| Crystal | Space group | Theory | Density [g/cm³] | Energy above competing phases [meV/atom] | Cohesive energy [eV/atom] | States at Fermi level [per eV per atom] |
|---|---|---|---|---|---|---|
| Ti3Co5Ga3 | P3m1 | DFT (PBE) | 7.47 | 6 | 4.94 | 0.12 |
| LaZr2Zn9 | R-3m | r2SCAN meta-GGA | 7.37 | 4 | 2.74 | 0.42 |